DFT results

Task: estimate the DFT (r2SCAN) result for Zn$_2$TiGe (#123).
Answer: formation energy -0.31 eV/atom

Q: What does DFT (r2SCAN) give for AuPtSb$_4$ (#14)?
A: The mean Bader basin volume (Pt) is 23.1 Å³, the mean Bader basin volume (Au) is 23.7 Å³ and the mean Bader basin volume (Sb) is 24.6 Å³.